DFT results

Task: estimate the r²SCAN ΔSCF on r²SCAN+rVV10 geometries result for a C atom (in a molecule with no bond to the surface; bonded to 3 H and C; one of 2 alike) of intact adsorbed acetylacetone (enol) on hydroxylated α-cristobalite SiO2(101) (single silanols, 4.9 OH/nm²) (coverage 0.61 × 10¹⁴ cm⁻²) (remark: its lab check passed, but had no case like this).
Answer: E_B(C 1s) (adsorbate-free surface E_vac = 0, calibrated to one experimental line) 290.86 eV